Calculated properties

Q: What does PET-MAD-S 1.6 (machine-learned potential) give for trigonal In3Al2GaSb6 (P31m)?
A: The polycrystalline longitudinal sound velocity is 3.856 km s⁻¹, the isotropic aggregate VS is 2.122 km s⁻¹ and the θD^el is 221.5 K.

Task: estimate the BEEF-vdW result for Zn3GaN4 (P-43m).
Answer: polycrystalline longitudinal sound velocity 5.857 km s⁻¹, isotropic aggregate VS 2.773 km s⁻¹ and θD^el 402.2 K